{"formula": "ZrO2", "sg": "P42/nmc", "xc": "DFT-HSE06", "calculated E_gap [eV]": 5.70, "measured": "band gap = 5.8 eV (tetragonal)"}
{"formula": "lithium aluminum disulfide", "sg": "No. 166", "xc": "mBJ", "directional harmonic mean hole mass ⟨1/m_h*⟩⁻¹ [m₀]": 0.730}
{"formula": "rubidium trisulfide", "sg": "No. 36", "xc": "HSE06@PBE", "calculated direct band gap [eV]": 2.414}
{"formula": "CdHgZn2Se4", "sg": "P3m1", "case": "+2% biaxial strain in the (11-20) plane, other dimensions held", "xc": "DFT-PBE", "elastic strain energy [meV/atom]": 6.654, "average in-plane stress (tensile positive) [GPa]": 2.046}